DFT results

| compound | symmetry | theory | remark | excess enthalpy over a mechanical mixture of I4/mmm MgZr3 and I4/mmm CdZr3 [meV/atom] |
|---|---|---|---|---|
| MgCdZr6 | Cmmm | LAK | doubtful: it includes the strain energy of another functional's geometry | 2.112 |